Simulation summary

Hf2KAs3 [P-3m1]
functional: r2SCAN+rVV10
magnetization M: 0.0 μB per atom

Ir3Co17Th4 [P-62m]
functional: r²SCAN
density: 11.73 g/cm^3
energy above the lowest-energy combination of other phases: 87 meV per atom
cohesive energy (E_coh): 5.44 eV per atom
electronic DOS g(EF): 0.77 per eV per atom

RuNi4Pr(1 3 1) slab [Cmmm]
functional: r²SCAN
surface formation energy: 1.9 J/m²

RaSnO3 [P63/mmc]
functional: r2SCAN+rVV10
atomic volume: 15 Å3/atom

Al2ZnMgGeTe3 [Pmm2]
functional: HSE06
magnetization M: 0.0 μB per atom

Th2TeSe3 [Pmn21]
functional: r2SCAN+rVV10
compression modulus: 88 GPa

AlCuTe2 [P-4m2]
functional: r²SCAN
density: 5.24 g/cm^3
energy above the lowest-energy combination of other phases: 8 meV per atom
cohesive energy (E_coh): 3.42 eV per atom
measured: AlCuTe2 (chalcopyrite, I-42d): density 5.5 g/cm³

CoFeP [F-43m]
functional: r²SCAN
calculated band-gap energy: 0.0 eV

Ca6Dy4As6S3 [C2/m], (11-1) surface
functional: r²SCAN
surface formation energy: 0.7 J/m²

Ni7CuLa16O32(0 1 0) slab [P-1], on: anion
functional: r2SCAN+U
ΔE_ads (CH3, anion site): -0.03 eV

Mn2SrN4 [I422]
functional: r²SCAN
magnetization M: 0.0 μB per atom

ScTiW2 [Fm-3m], (311) surface
functional: r²SCAN
vacuum work function: 3.4 eV

Ni3InN [P63/mmc]
functional: r²SCAN
modulus of elasticity in shear: 61 GPa
E: 161 GPa

Y2SiO4Te [Pbcm]
functional: r²SCAN
atomic volume: 15 Å3/atom

Zn3Cd12LaNTe15 [R3m]
functional: HSEsol
atomic volume: 32 Å3/atom

Sn2GeS3 [Pnma]
functional: HSE06
calculated minimum direct band gap: 1.61 eV
calculated band-gap energy (incl. SOC): 1.13 eV

Ag2GeO3 [Pbcm]
functional: r²SCAN
density: 6.32 g/cm^3
energy above the lowest-energy combination of other phases: 34 meV per atom
cohesive energy (E_coh): 3.98 eV per atom

LBO (LiB3O5)
functional: r²SCAN
magnetization M: 0.0 μB per atom

TiBe4N4 [C2/c]
functional: r²SCAN
density: 3.27 g/cm^3
energy above the lowest-energy combination of other phases: 106 meV per atom
cohesive energy (E_coh): 5.58 eV per atom

BiTlS2 [R-3m]
functional: r2SCAN+rVV10
calculated band-gap energy: 0.6 eV
measured: band gap 0.4 eV

Cr2Zr2TiO12 [P-1]
functional: r²SCAN
magnetization M: 0.0 μB per atom

Al4SrO7 [C2/c], carriers: electrons
functional: HSE06
minimum vertical separation between the two lowest conduction bands near the CBM (HSE06, up to 5 eV): 2.46 eV

TaAlBaO5(0 0 1) slab [Cmce]
functional: r²SCAN
valence band maximum below the vacuum level: 5.5 eV

W10Ta5Rb4N20 [Amm2]
functional: r2SCAN+rVV10
compression modulus: 225 GPa